{"formula": "the reaction Al(CH3)2Cl2* + RhCl2* → Al(CH3)Cl2* + Rh(CH3)Cl2* on Al/Rh-terminated RhAl(110)", "xc": "optB88-vdW//rev-vdW-DF2", "remark": "this method puts whole depositions too far uphill", "ΔE_rxn (species adsorbed separately) [eV]": -0.11}
{"formula": "HfO₂", "sg": "P4₂/nmc", "case": "interstitial F atom", "xc": "DD-RSH-CAM", "remark": "a lower state may be missing; this method missed its lab check", "(+3/+4) charge transition level above the VBM [eV]": 1.58, "(+3/+4) charge transition level below the CBM [eV]": 5.74, "(+1/+3) charge transition level above the VBM [eV]": 2.25, "(+1/+3) charge transition level below the CBM [eV]": 5.07, "(-1/+1) charge transition level above the VBM [eV]": 2.76, "(-1/+1) charge transition level below the CBM [eV]": 4.56}